## HfV3P2 (I4mm, #107), +1.5% biaxial strain in the (110) plane, other dimensions held
GGA-PBEsol results
calculated band gap E_g: 0.00 eV

## CoAuBi3 (P2_1/m, #11), +2% biaxial strain in the (001) plane
HSE results
calculated band gap E_g: 0.00 eV

## ZnSiN2 (P3m1), at 6 GPa
r²SCAN0 results
calculated band gap E_g: 3.24 eV

## Rh2CdAu3Zn6 (I4mm, #107)
SOGGA results
calculated band gap E_g: 0.00 eV

## F (P63/m), at 2 GPa
CAM-B3LYP results
calculated band gap E_g: 10.17 eV

## InGaAlBAs3N (P1, #1)
HSE results
calculated band gap E_g: 1.01 eV

## c-In2O3, +1.5% biaxial strain in the (111) plane
HSE results
calculated band gap E_g: 2.50 eV
experiment: unstrained In2O3 (Ia-3): band gap = 2.61 eV (indirect)

## SrHfP2O8 (P-3m1, #164)
GGA-PBEsol results
calculated band gap E_g: 4.20 eV

## RbMg4Sb3 (P4/mmm, #123)
optB86b-vdW results
calculated band gap E_g: 0.79 eV

## LuAg2In (Fm-3m, #225)
GGA-PBEsol results
calculated band gap E_g: 0.00 eV

## SrCa3S4 (Cmmm, #65)
M06 results
calculated band gap E_g: 4.35 eV

## BaCu2TiS3Se (P1)
SCAN0 results
calculated band gap E_g: 2.80 eV

## Co4HfTaSi4 (Cmmm, #65)
HSE results
calculated band gap E_g: 0.00 eV

## Rh7Ga (Fm-3m, #225), on the lattice of Co7Ga
MS-B86bl results
calculated band gap E_g: 0.00 eV

## Ge2ZrTiO8 (Imm2, #44)
TASK results
calculated band gap E_g: 2.70 eV

## Zr3S2Se2Te2 (P3m1, #156)
HSE results
calculated band gap E_g: 0.00 eV

## WNi2Al (P4/mmm)
HSE results
calculated band gap E_g: 0.00 eV

## Hf2Cr3Mn (R-3m, #166)
HISS results
calculated band gap E_g: 0.00 eV

## TiMoSSe3 (P3m1, #156), +1.6% biaxial strain in the (0001) plane, other dimensions held
vdW-DF3-opt2 results
calculated band gap E_g: 0.00 eV

## Be2CdHgSe4 (I-4, #82)
DD-r²SCANH results
calculated band gap E_g: 2.50 eV

## KRbLaYTe3S (Pm)
evGW@r²SCAN results
calculated band gap E_g: 3.04 eV

## Ca4HfGe3O12 (P-1, #2)
DD-RSH-CAM results
calculated band gap E_g: 6.44 eV

## K2PdO2 (Immm)
HSE results
calculated band gap E_g: 3.30 eV

## Au3In (Pm-3m, #221)
M06-SX results
calculated band gap E_g: 0.00 eV